DFT results

Crystal  Space group  Case  Method  Remark  Result
Al6P2AsSb3  Pmm2  Ru substituting for Al (site 5 of 6), 1 in 24  r2SCAN+D3(BJ)  doubtful: it includes the strain energy of another functional's geometry  substitution energy 2.2 eV
SnGe  F-43m  (110) surface, 6.5 Å film, hydrogen-capped  PBE+D3(BJ)  -  electron affinity 3.6 eV